r2SCAN+D3(BJ)-ATM predicts that the neutral Ti self-interstitial (Ti$_\text{i}$) in Ti$_{4}$N (titanium nitride) (Pm$\bar{3}$m) (35-atom simulation cell, N-rich chemical potentials) has a formation enthalpy of 4.7 eV.

PET-OMat-S (machine-learned potential) predicts that a neutral Y vacancy (VY) (site 2 of 4) in Y$_{8}$CoIn$_{3}$ intermetallic (P6$_{3}$mc) (24-atom cell, μ$_{i}$ = μ$_{i}$(pure element)) has a formation enthalpy of 1.9 eV.

GGA-PBEsol predicts that a neutral La vacancy in La2Au3ZnGa4 (P-4m2) (30-atom cell, from the pure elements) has a formation enthalpy of 4.2 eV.

LDA predicts that a neutral Zn vacancy (VZn) in CaZnSn intermetallic (F$\bar{4}$3m) (24-atom cell, μ$_{i}$ = μ$_{i}$(pure element)) (remark: doubtful: it includes the strain energy of another functional's geometry) has a formation enthalpy of 0.7 eV.